rVV10 run on ordered HfS1.5Te0.5 (space group No. 156) finished: volume = 25.0 Å³ per atom
SevenNet-0 (machine-learned potential) run on KTaO3 (space group Pm-3m), +3.6% shear strain between [001] and [110] finished: energy relative to the unstrained cell = 4.691 meV/atom, shear stress = 3.210 GPa
HSE06 run on MoWZrN2 (space group No. 9) (remark: doubtful: it includes the strain energy of another functional's geometry) finished: formation energy = -0.66 eV per atom
rev-vdW-DF2 run on AlAuS2 (space group No. 166) finished: formation energy = -0.84 eV per atom
r2SCAN run on rhombohedral LaAlO3 (space group R-3c), -3% biaxial strain in the (0001) plane finished: energy relative to the unstrained cell = 29.93 meV/atom, mean in-plane stress, positive in tension = -15.41 GPa
LDA+SOC run on KIF2 (space group No. 194), -1.5% biaxial strain parallel to (10-10) (remark: without LO-TO splitting) finished: highest zone-center phonon frequency = 484 cm⁻¹
r2SCAN+SOC run on Al2Ru5Ta2Ti (space group No. 123) finished: formation energy = -0.71 eV per atom
r2SCAN+D3(BJ) run on Sn3TeSe5 (space group R3) finished: lowest optical phonon at the zone centre (negative if imaginary) = 58.79 cm⁻¹
MACE-MPA-0 (machine-learned potential) run on B19 MoIr (space group Pmma), -1% biaxial strain in the (001) plane (remark: without LO-TO splitting) finished: highest zone-center phonon frequency = 207 cm⁻¹
TASK run on Cs2SeCl4Br2 (space group No. 139), +3% biaxial strain parallel to (001) finished: theoretical band gap = 2.83 eV
PBEsol run on YFrSe2 (space group No. 166), under uniaxial strain of +1.6% in the [11-20] direction finished: lowest optical phonon at the zone centre (negative if imaginary) = 48.04 cm⁻¹
LDA run on GaTiB (space group No. 187), +1% biaxial strain parallel to (0001) finished: volume = 11.8 Å³ per atom
HSE06 run on ordered Hf0.5Ti0.5Se2 (space group No. 12) (remark: doubtful: it includes the strain energy of another functional's geometry) finished: formation energy = -1.39 eV per atom
PET-MAD-S 1.6 (machine-learned potential) run on In4AlPSb4 (space group R3m) finished: bulk modulus = 48 GPa
r2SCAN run on magnesium boronitride (space group No. 176), at p = 6 GPa finished: lowest optical phonon at the zone centre (negative if imaginary) = 255.7 cm⁻¹, mean lattice thermal conductivity at 300 K = 21.29 W/(m K), lattice thermal conductivity across the c axis at 300 K = 20.73 W/(m K), lattice thermal conductivity along the c axis at 300 K = 22.41 W/(m K), mean lattice thermal conductivity at 300 K with a single isotope of each element = 22.12 W/(m K)
PBEsol run on delta-AuSn (space group P63/mmc) finished: density of states within about 0.4 eV of the Fermi level = 0.333 states/eV per atom